With r²SCAN+rVV10, we obtain for alpha-LiFeO2-type lithium indium oxide ((001)-plane biaxial strain: -3%) a direction-averaged hole mass mh (harmonic mean) of 0.858 m0, a strain energy Es of 17.07 meV atom⁻¹ and a ⟨σ∥⟩ (tension positive) of -8.268 GPa.